{"formula": "gaseous GaMe3(thf)⁺", "case": "doublet, cation of: trimethyl(tetrahydrofuran)gallium", "xc": "ωB97X-D3(BJ)", "distance from the Ga centre to the nearest ligand C atom [angstrom]": 1.941, "maximum centre-to-ligand Ga–C distance [angstrom]": 2.412, "interatomic distance d(Ga-O) [angstrom]": 1.988, "smallest angle subtended at gallium by two bonded carbon atoms [deg]": 98, "largest ∠C–Ga–C [deg]": 144, "smallest ∠(C–Ga–O) [deg]": 94}